| compound | space group | case | theory | remark | result |
|---|---|---|---|---|---|
| Mo2C | Pbcn | bound F–vacancy pair, with the vacancy on the C site,, F next to 4 Mo and 2 C, including the vacancy's formation, F taken from F2 gas, removed C referred to the pure element | PBEsol on rescaled r2SCAN geometries | not checked against measurements | solution energy (without zero-point energy) 1.13 eV; solution energy (with zero-point energy from r2SCAN) 1.19 eV |
| Q³ α-cristobalite SiO2(101) surface (4.9 SiOH nm⁻²) | - | band of the bend of CH bonded to two C and Mg (mixed with the C-C stretch of CH bonded to two C and Mg; the 2nd highest in wavenumber of 4 such; 2 modes per cell) at the reacting site after the step O-SiMe3* + MgCp2 → O-Mg(C5H5)* + Si(C5H5)Me3 (earlier: SiMe3(NMe2) binds at O-H and loses NMe2 as HNMe2), 1.6 nm² cell | PBEsol | not checked against measurements; the product may have lower forms; rough, from few k-points | infrared intensity (per cell, summed over both in-plane directions) 31 km/mol |
| Si(100)-p(2×2) + 3.4 S/nm², adsorbed on the bare buckled-dimer surface | - | reaction 1/2 S2(g) → S(surface), 1.18 nm² cell | HSE06//r2SCAN+rVV10 | r2SCAN+rVV10 missed its lab check on metals; a rebuilt layer, which a real surface needn't reach | mean reaction energy (from zero up to this coverage) -2.30 eV; mean reaction energy (from 1.7 per nm² up to this coverage) -2.15 eV |
| monoclinic HfO2 | P21/c | C on O's site next to La on Hf's site, on the O site with 4 Hf neighbours at a mean 2.20 Å, net spin 0 μB at charge -1 and 1 μB at charge -2, in a metastable form at charge -1 | HISS | a lower electronic state was found; the host also self-traps holes; such values missed their lab check | vertical emission energy if radiative (hole capture at charge -2) 2.31 eV; vertical photoionization energy (hole release from charge -1) 4.16 eV |
| 4H-SiC | - | B incorporated on the Si sublattice adjacent to Sc incorporated on the Si sublattice, 4H polytype, charge -1, spin 1/2, on the hexagonal site of Si and the quasi-cubic site of Si, about Cs symmetry, nucleus: C with 1 B at 1.82 Å, 3 Si at 1.92 to 1.93 Å and 1 Sc at 2.81 Å, 2.97 Å from the atom with the most spin | PBEsol on HSE06 geometries | - | isotropic ¹³C hyperfine coupling a 20.2 MHz; axial ¹³C hyperfine coupling b (A∥ = a + 2b) 6.02 MHz; net spin on the atom (in its Voronoi cell) 0.059 electrons |
| reaction Al(N(CH3)3)* → Al* + N(CH3)3* on Al/Cu-terminated θ-CuAl2(101) | - | - | rev-vdW-DF2 | this method puts whole depositions too far uphill | reaction energy (each species adsorbed separately) 0.11 eV |
| reactant complex (RC) for the abstraction SnCl2(g) + SiCl3(g) → SnCl(g) + SiCl4(g) | - | doublet | ωB97M-V//ωB97X-D3(BJ) | not checked against measurements | enthalpy at 298 K relative to the separated reactants -77.6 kJ/mol |
| amorphous InGaZnO4 with 6.9 OH per nm² | - | In atom (in C5H8InO3; bonded to 3 O, and to 3 O of the surface) of the adsorbed product of the step O-In(acac)2* + H2O → O-In(OH)(acac)* + Hacac (earlier: In(acac)3 binds at O-H and loses acac as Hacac), coverage 0.86 per nm² | PBEsol ΔSCF on r2SCAN+rVV10 geometries | not checked against measurements; one small patch, and a learned potential made the glass; the surface is metastable, as it has a lower form; the product may have lower forms | core-level In 3d5/2 binding-energy shift (relative to In bonded to 6 O in gaseous In(acac)3) -0.65 eV |
| aqueous conversion of [V(C2H6O7P2)(H2O)4]⁺ (octahedral, triplet, ligand bound by 2 phosphoryl O, protonated at alcohol O and phosphoryl O ×2) to [V(C2H6O7P2)(H2O)5]⁺ (octahedral, triplet, ligand bound by 1 phosphoryl O, protonated at alcohol O and phosphoryl O ×2) | - | balanced by liquid water; ligand, in any protonation state: 1-hydroxyethane-1,1-diphosphonate | PBE0-D3(BJ)/SMD//B3LYP-D4 with no outer waters | not checked against measurements | standard Gibbs energy change at 25 °C 22.6 kJ/mol |
| a-InGaZnO (In:Ga:Zn = 2:3:1) | - | O atom (bonded to 2 In, 1 Ga and 1 Zn; 3.00 Å from the defect) at interstitial H (charge -1; as a hydroxyl; nearest metals Zn at 2.3 Å, Zn at 2.4 Å, In at 2.6 Å, Ga at 2.6 Å and Ga at 2.7 Å) | HSE06 on r2SCAN geometries | such values missed their lab check; a learned potential made the glass; metals trap two of the electrons, and in HSE06 such forms are almost never as stable as charge +1; includes a lasting rearrangement of the glass | quadrupole coupling C_Q of ¹⁷O -2.24 MHz |
| a-InGaZnO (In:Ga:Zn = 5:1:6) | - | O atom (neighbours Zn at 1.95 Å (which has 4 O), Zn at 1.97 Å (4 O), Zn at 1.97 Å (4 O), Zn at 2.13 Å (4 O); 2.77 Å from the defect) at interstitial H (charge -1; as H on metal; nearest metals Zn at 1.7 Å, Zn at 1.8 Å, Zn at 2.9 Å, Zn at 2.9 Å and In at 3.1 Å) | HSE06 ΔSCF on r2SCAN geometries | not checked against measurements; a learned potential made the glass; usually not the lowest form at this charge; without the cell's charged background, about 0.2 eV higher per unit of positive charge | core-level O 1s binding-energy shift (relative to its element's mean in the defect-free film) -0.03 eV |
| baddeleyite (ZrO2) | - | C incorporated on the O sublattice, on the O site with 3 Zr neighbours at a mean 2.09 Å, net spin 2 μB at charge +2 and 1 μB at charge +1, in a metastable form at charge +2 | DD-r2SCAN | one charge is never the lowest (negative U); such barriers missed their lab check, and real ones can be far lower | classical capture barrier from the configuration-coordinate curves (electron capture at charge +2) 1.06 eV; Marcus capture barrier (electron capture at charge +2) 0.83 eV |